Simulation summary

Calculations on cleavage along a (110) plane decorated with H interstitials in iron (Fe) (Im-3m, #229) (1 H per 4 primitive in-plane unit cells (planar density 4.55 × 10¹⁴ cm⁻²), electrically neutral cell, fracture plane between layers initially 1.97 Å apart) with DFT (PBEsol) (remark: not checked against measurements) yield a rigid ΔW<sub>sep</sub> per H atom (doped minus pure crystal) of -0.81 eV, a maximum traction under rigid separation of 38.7 GPa and a peak traction change Δσ<sub>max</sub>/σ<sub>max</sub>,0 relative to the pure crystal of -4.1 %.